DFT results

Calculations on the aqueous oxidation of the Si-Si bond of SiF3-SiH2PH2 (a cluster model of phosphorus-doped silicon) by H2O2 (3 extra explicit H2O, [etchant] = 1 M, multistep oxidation pathway) with r2SCAN-D4/SMD//B3LYP-D4 (remark: this method missed its lab check; the change with temperature is unreliable) yield a log10 of the per-bond transition state theory rate in s⁻¹ at 80 °C in 1 M etchant of 6.6. With HSE06-D3(BJ)//r2SCAN+rVV10, we obtain for the reaction Hf(OCH3)* + F* + CH3OH(g) → Hf(OCH3)2* + HF(g) at the added Hf atom (originally bonded to 6 F) on HfF4(100) with one added HfF4 unit (1.52 nm² cell) (remark: not checked against measurements) a ligand-uptake reaction energy of 0.04 eV. Calculations on a Cl atom (in Cl4Nb; bonded to Nb) of reacted NbCl5 (split into Cl4Nb (on Hf and O) and Cl (on Hf)) on bare monoclinic HfO2(-111) (coverage 0.76 per nm²) with r2SCAN ΔSCF on r2SCAN+rVV10 geometries (remark: not checked against measurements; other products may be lower) yield a Cl 2p3/2 chemical shift referenced to gas-phase NbCl5, mean of 5 Cl bonded to Nb of -1.74 eV, an initial-state Cl 2p3/2 core-level shift vs. Cl bonded to Nb in gas-phase NbCl5, averaged over 5 such atoms of -0.64 eV and a final-state component of the Cl 2p3/2 core-level shift (CLS) vs. Cl bonded to Nb in gas-phase NbCl5, mean of 5 such atoms of -1.10 eV. Calculations on the reaction of H3PO4 with Hf(OH)3–OHf(OH)3 (model compound for HfO2) that cleaves the Hf–O linkage in aqueous solution (no added explicit water, 1 mol L⁻¹ etchant, pathway initiated by coordination of the incoming group at the metal) with ωB97M-V/SMD//B3LYP-D4 (remark: this method missed its lab check; the metal has fewer neighbors than in many solids, so may react far more easily than its film; the metal may hold too few waters; ωB97M-V's barriers on metals are below measured ones; forms with a further bridge, which can be much lower, were left out) yield a largest free energy barrier at 25 °C measured from the reactants or any preceding on- or off-pathway minimum of 64.8 kJ mol⁻¹ and a log10 of the per-bond transition state theory rate in s⁻¹ at 25 °C in 1 M etchant of 1.4. Calculations on a shorted capacitor of wurtzite ZnO (0001) between N-ended HfN(111) electrodes (8 cation planes thick, rock-salt HfN strained to fit the film, abrupt single-domain model) with r2SCAN+rVV10 (remark: not checked against measurements) yield a min. principal electrode strain for lattice matching to the film (tensile > 0) of 1.1 % and a maximum in-plane principal strain applied to the electrode to match the film (positive for tension) of 1.1 %. Calculations on C on O's site in monoclinic ZrO2 (space group P21/c) (on the O site with 3 Zr neighbours at a mean 2.09 Å, net spin 0 μB at charge +4 and 1 μB at charge +3) with HSE06 (remark: it has rearranged away from the named sites; such values missed their lab check) yield an emission FWHM at 0 K for electron capture in charge state +4 of 0.56 eV. Calculations on subsurface interstitial O under the Al-terminated NiAl(100) surface (the most weakly bound atom of an adsorbed layer of 4.5 O atoms/nm² (3 per cell), with the others left on the surface, most stable site up to 2.15 Å deep) with BEEF-vdW on rescaled rev-vdW-DF2 geometries (remark: the same calculation in rev-vdW-DF2 missed its lab check on pure metals; the layer reconstructs the surface, and other reconstructions may be lower; a host atom moved far off its site) yield an energy relative to adsorbed O of 2.16 eV. With ωB97X-D3(BJ), we obtain for the transition state of the gas-phase reaction RuCp2 + Si(OH)(OSiH3)3 → RuCp(OH) + Si(OSiH3)3(cyclo[CHCHCHCHCH]) (singlet path, step 1 of 2; second reactant: a molecular model of a lone silanol; surface modeled: silica) (remark: another of the model's groups binds in the highest saddle, which may lie too low) a d(Si–C) for the bond formed by the reaction of 2.19 angstrom and a Si-C Mayer bond order (bond formed by the reaction) of 0.53.